| Formula | Symmetry | System | Method | Remark | Result |
|---|---|---|---|---|---|
| Si | #227 | Cl_i at the Frank partial (vacancy type), Burgers vector 1/3⟨111⟩, line along ⟨110⟩, fault plane (111), core structure: 5/7 ring, with every atom fourfold, one defect per 15.4 Å of line | DFT-r2SCAN | this method missed its lab check | defect–dislocation binding energy at E_F = E_V + 0.15 eV, positive for attraction 2.23 eV; defect–dislocation binding energy at E_F = E_V + 0.54 eV, positive for attraction 2.31 eV |
| *CoCl2 + *SiI3 → *CoCl + *SiClI3 on the mixed Co/Si-terminated CoSi2(110) surface | - | - | harmonic transition-state theory on rev-vdW-DF2 | this method missed its lab check on barriers; close to its periodic image, so may depend on the cell's size; only an estimate, as no saddle converged | log10 of the forward rate constant in s⁻¹ at 200 °C, per site at unit coverages 4.2; log10 of the forward rate constant in s⁻¹ at 300 °C, per site at unit coverages 5.8; log10 of the forward rate constant in s⁻¹ at 400 °C, per site at unit coverages 7.0; lg(k_rev/s⁻¹) at 300 °C, site-normalised, unit coverages 7.6 |
| F-doped cubic SrTiO3 (Pm-3m) with 2.08% of the O sites substituted (1.0×10²¹ cm⁻³) | - | periodic neutral impurities, r2SCAN lattice of the undoped host, spin-orbit coupling neglected | LAK on r2SCAN geometries | not checked against measurements; forms that distort the whole host were lower | Fermi level position above the CBM 0.146 eV |
| oxygen vacancy with incorporated sulfur near the interface between amorphous HfO2 and the amorphous In2O3 beneath it | - | z = 1.0 Å into amorphous HfO2, with z = 0 at interface 1 | DFT-HSE06 | one site in one model; includes a wider rearrangement of the stack; its depth differs with its charge; this method missed its lab check | ε(+6/+2) − E_VBM, a-In2O3 1.28 eV |
| α-Al2O3 | - | Pt at the Al position, charge +2, spin 1/2, about C1 symmetry, nucleus: Pt with 6 O at 1.90 to 1.98 Å, part of the defect and with the most spin | DFT-HSE06 | transition-metal guests' couplings missed their lab check; much of the isotropic part may be the PAW potential's error; the orbital term is left out, and may be large | principal component of A(¹⁹⁵Pt) with the smallest absolute value -315 MHz; ¹⁹⁵Pt principal hyperfine coupling constant (second largest in magnitude) -436 MHz; principal component of A(¹⁹⁵Pt) with the largest absolute value -887 MHz; core contribution to the ¹⁹⁵Pt Fermi-contact term (A_1c) -794 MHz |
| a-In–Ga–Zn–O with cation ratio In:Ga:Zn = 3:2:1 | - | O atom (neighbours Ga at 2.00 Å (which has 5 O), In at 2.06 Å (6 O), In at 2.11 Å (6 O), In at 2.20 Å (6 O)), melt-quench model no. 2, without defects, 1 eV smearing, energy calibration from the experimental ZnO peak position | LAK with a full core hole on r2SCAN geometries | not checked against measurements; a learned potential made the glass | O K-edge XAS peak cross-section (1st of 2 peaks) 0.84 Mb; oxygen K-edge photoabsorption cross section at peak 2 of 2 0.85 Mb |
| SnH2(CH3)2 + SiH4 → SnH3(CH3) + SiH3CH3 (gas-phase ligand exchange) | - | - | ωB97M-V//ωB97X-D3(BJ) | not checked against measurements | 298 K activation enthalpy for the singlet channel measured from the separated-reactant asymptote 262.6 kJ mol⁻¹ |
| m-HfO2 | - | Ag at the Hf position, charge -2, spin 1/2, about C1 symmetry, nucleus: O with 3 Hf at 2.13 to 2.19 Å and 1 Ag at 2.23 Å, 2.23 Å from the atom with the most spin | DFT-HSE06 | - | N_p↑ − N_p↓ in the atom's PAW sphere 0.097 electrons |